At the ωB97M-V//r2SCAN+rVV10 level, the etch step HBr(g) → Br (on 2 Hf) + H (on 1 O) (HBr splitting its H-Br bond, starting over Hf and O) on uncovered monoclinic HfO2 (001) (cell area 1.06 nm²) (remark: not checked against measurements; other bonds change too; the surface is metastable, as it has a lower form) shows a reaction energy ΔE for the same dissociation step (most stable product found relative to the isolated reactants, possibly bonded differently than in the equation) of -3.13 eV.